First-principles data

[MACE-MPA-0 (machine-learned potential)] Ag12InAl3 (space group P4/mmm), neutral vacant Ag site (site 1 of 5), pure-element reservoirs, 32-atom supercell: formation energy = 0.53 eV
[PET-OMat-S (machine-learned potential)] Mg2Zr2Ti (space group I4/mmm), neutral vacant Mg site, pure-element reservoirs, 65-atom supercell: formation energy = 1.23 eV
[MACE-MPA-0 (machine-learned potential)] PdAg15 (space group P-6m2), neutral Ag self-interstitial, Ag-rich case, periodic cell with 32 atoms: formation energy = 3.36 eV
[r2SCAN+SOC] Ag3GeS4 (space group I-42m), neutral vacant Ge site, pure-element reservoirs, 32-atom supercell (remark: doubtful: it includes the strain energy of another functional's geometry): formation energy = 4.66 eV
[hybrid DFT (HSE06)] Mn2AgAl3 (space group P4/mmm), neutral Ag-on-Al antisite (next to 4 Ag, 4 Al and 4 Mn), 24-atom cell, from the pure elements (remark: doubtful: it includes the strain energy of another functional's geometry): formation energy = 0.49 eV
[DFT (LDA)] Y10Sn3As3 (space group P-62m), neutral Sn-on-As antisite defect, pure-element reservoirs, 32-atom supercell (remark: doubtful: it includes the strain energy of another functional's geometry): formation energy = 0.62 eV
[r2SCAN+D3(BJ)-ATM] Al5P2Sb3 (space group R3m), neutral vacant P site (site 1 of 2), pure-element reservoirs, 70-atom supercell (remark: doubtful): formation energy = 4.12 eV
[r2SCAN-L] Zn8Se3Te5 (space group Cm), neutral Te vacancy (site 5 of 5), 32-atom cell, from the pure elements (remark: doubtful: it includes the strain energy of another functional's geometry): formation energy = 2.97 eV